Calculated properties

According to PBEsol on HSE06 geometries, N replacing O complexed with Ca replacing Zr in monoclinic ZrO₂ (charge +2, spin 1/2, on the O site with 3 Zr at a mean 2.09 Å, about C1 symmetry, nucleus: Zr with 7 O at 2.04 to 2.32 Å, 3.12 Å from the atom with the most spin) has a quadrupole interaction constant eQV_zz/h for zirconium-91 of -36.4 MHz and a Voronoi spin population of the atom of 0.014 electrons.